| compound | space group | case | functional | E_vac − E_F [eV] |
|---|---|---|---|---|
| ZnSiSb2 | R3m | (11-20) surface, 8.5 Å film | PBEsol | 4.6 |